First-principles data

MgNi2In (space group P6_3/mmc, No. 194) was studied in HSE06, where its computed electronic band gap equals 0.0 eV. Hf2NbBi (space group P4/mmm) was studied in SCAN+rVV10, where its formation enthalpy equals -0.2 eV per atom. Within r2SCAN+rVV10, CoI3 (space group R-3, No. 148) (under 4.5 GPa) is found to have a volumetric strain of -13.16 %. SrMgMnPt2 (space group I-4m2, No. 119) was studied in PET-OMat-S (machine-learned potential) (remark: not the ground state), where its cell volume per atom equals 21 Å3/atom. ZrCu2Ni2Ga (space group Imm2) (+1% biaxial strain in the (001) plane, other dimensions held) was studied in HSE12, where its mean density of states in a window of roughly ±0.2 eV centred on EF equals 0.445 states/eV per atom, its energy relative to the unstrained structure equals 2.838 meV per atom and its mean in-plane stress (negative in compression) equals 3.274 GPa. Within PBEsol+DMFT, VTl2F4 (space group I4/mmm) (+0.8% biaxial strain in the (001) plane) is found to have a largest screened d-shell local moment in the paramagnetic phase of 2.957 μB and a max. d-shell μ_inst of 2.998 μB. Al2B3N5 (space group Imm2) was studied in B1WC, where its computed minimum direct band gap equals 4.500 eV. SnSi3 (space group Cmcm) (-3% biaxial strain in the (001) plane) was studied in LDA, where its mean density of states in a window of roughly ±0.2 eV centred on EF equals 0.084 states/eV per atom, its energy relative to the unstrained structure equals 19.69 meV per atom and its mean in-plane stress (negative in compression) equals -4.788 GPa. Within r2SCAN, Au2InGaS4 (space group I-4, No. 82) (at the lattice parameters of Ag2InGaS4) (remark: without LO-TO splitting) is found to have a top zone-centre optical mode of 328 cm-1. Within r2SCAN, MnFeCoSn (space group Pmmm, No. 47) (remark: doubtful; without LO-TO splitting) is found to have a top zone-centre optical mode of 266 cm-1. Within vdW-DF2, zinc-blende CdS (space group F-43m, No. 216) ([111] axis strained uniaxially by -1.5%) is found to have an energy relative to the unstrained structure of 1.232 meV per atom and a uniaxial stress σ (positive in tension) of -0.828 GPa. CaAuZn2Pb (space group I4mm, No. 107) was studied in rMS-RPBEl, where its cell volume per atom equals 23 Å3/atom.